Computed values

* TiVGaAl in Pmmm: HISS atomic volume 14.7 Å3/atom